{"compound": "amorphous In-Ga oxide (In:Ga = 1:5)", "system": "Ga atom (bonded to 4 O; 3.85 Å from the defect) at an O vacancy holding two H (charge 0; as two H on metals; the missing O was bonded to 3 Ga; nearest metals Ga at 2.0 Å, Ga at 2.1 Å, Ga at 2.5 Å, Ga at 3.4 Å and In at 3.5 Å)", "method": "r2SCAN", "remark": "such values missed their lab check; a learned potential made the glass; the sign means little, as η is near 1", "⁷¹Ga NMR quadrupolar coupling parameter C_Q [MHz]": -13.7, "EFG tensor asymmetry": 0.97}